Calculated properties

At the MACE-MPA-0 (machine-learned potential) level, HfGeO4 (Cmmm) (+2% biaxial strain in the (001) plane) shows a lowest optical phonon frequency at Γ (imaginary shown as negative) of 138.3 cm^-1.
At the HSE06 level, AgInGa4S4Se4 (P-42m) shows a cell volume per atom of 24.5 Å³ per atom.
At the PBEsol+D3(BJ) level, body-centered cubic SF6 (2 GPa) shows a lowest optical phonon frequency at Γ (imaginary shown as negative) of -74.70 cm^-1.
At the WC level, trigonal GaAlBAs3 (P3m1) (remark: doubtful: the gap is so narrow that the bands may be inverted) shows a directional harmonic mean hole mass ⟨1/m_h*⟩⁻¹ of 0.131 m_e.
According to vdW-DF2, orthorhombic RuCuAl2 intermetallic (Cmmm) has an average DOS within approximately ±0.2 eV of the Fermi level of 0.359 states/eV per atom.
According to r²SCAN, rhombohedral Sc3GaAlN5 (scandium gallium aluminum nitride) (R3m) has a lowest optical phonon frequency at Γ (imaginary shown as negative) of 63.55 cm^-1.
According to HSE06, Mg2Zn4S5Se (P3m1) has a calculated band-gap energy of 2.87 eV.
At the HSE06 level, rhombohedral CdHg4Zn3Se8 (cadmium mercury zinc selenide) (R3m) shows a cell volume per atom of 27.0 Å³ per atom.
According to PBEsol, orthorhombic Hf3NbN4 (hafnium niobium nitride) (Pmmm) has an average DOS within approximately ±0.2 eV of the Fermi level of 0.315 states/eV per atom, an arithmetic mean of the Voigt and Reuss shear moduli of 166.7 GPa, an E_VRH of 420.3 GPa, a Poisson's ratio (Voigt–Reuss–Hill average) of 0.260, a longitudinal sound velocity v_l (polycrystalline) of 6.367 km s⁻¹ and a S-wave velocity of the polycrystalline material of 3.624 km s⁻¹.
According to MACE-MPA-0 (machine-learned potential), monoclinic InGa2BSb4 (Pm) has an arithmetic mean of the Voigt and Reuss shear moduli of 20.04 GPa, an E_VRH of 52.91 GPa, a Poisson's ratio (Voigt–Reuss–Hill average) of 0.320, an empirically predicted hardness H_V of 3.026 GPa, a longitudinal sound velocity v_l (polycrystalline) of 3.704 km s⁻¹ and a S-wave velocity of the polycrystalline material of 1.906 km s⁻¹.
According to HSE06, LaY3Se8 (Cm) has a bulk elastic modulus of 60 GPa.
According to PBEsol+D3, rhombohedral BiAlF6 (bismuth aluminum fluoride) (R-3) (4 GPa) has a lowest optical phonon frequency at Γ (imaginary shown as negative) of 105.6 cm^-1.
At the LDA level, monoclinic Ga3AlSbP3 (Pm) (remark: doubtful: it includes the strain energy of another functional's geometry) shows a formation enthalpy of -0.32 eV/atom.
At the TPSS level, W2ZnS4 (Fd-3m) (remark: doubtful: it includes the strain energy of another functional's geometry) shows a formation enthalpy of -0.24 eV/atom.
According to PET-OMat-S (machine-learned potential), Na3Ca3P2Sb (P-62m) has a formation enthalpy of -0.75 eV/atom.
At the AM05 level, trigonal InGaBP3 (P3m1) (-3% [0001] uniaxial strain) shows a cell volume per atom of 18.6 Å³ per atom.
According to MACE-MPA-0 (machine-learned potential), HfW3C2As2 (P3m1) has a bulk elastic modulus of 227 GPa.
At the optPBE-vdW level, orthorhombic Ti2VMoN2 (titanium vanadium molybdenum nitride) (Imm2) (-2% [001] uniaxial strain) shows an average DOS within approximately ±0.2 eV of the Fermi level of 0.780 states/eV per atom, a strain energy of 2.767 meV atom⁻¹ and a stress along the uniaxial loading direction (positive for tension) of -3.495 GPa.
According to PBEsol, tetragonal Ti4NiCu3 intermetallic (P4mm) (remark: without LO-TO splitting) has a top zone-centre optical mode of 312 cm^-1.
According to HISS, orthorhombic Al2Sn2Se3S (Fmm2) has an average DOS within approximately ±0.2 eV of the Fermi level of 0.224 states/eV per atom.
At the PBEsol level, FrPdO2 (Cmcm) shows an average DOS within approximately ±0.2 eV of the Fermi level of 0.713 states/eV per atom.
At the PET-OMAD-S (machine-learned potential) level, tetragonal ScRhIn5 intermetallic (P4/mmm) shows an arithmetic mean of the Voigt and Reuss shear moduli of 33.73 GPa, an E_VRH of 88.69 GPa, an elastic stiffness c11 of 129.0 GPa, an elastic stiffness c12 of 43.41 GPa, an elastic stiffness c13 of 63.93 GPa and an elastic stiffness c33 of 117.4 GPa.
At the r²SCAN level, orthorhombic Sn2S3Se (Ima2) shows a longest S–X distance (X = first-shell neighbor) of 2.596 Å.
At the r²SCAN level, triclinic CsTaOBrCl3 (P1) shows a calculated band-gap energy of 2.98 eV.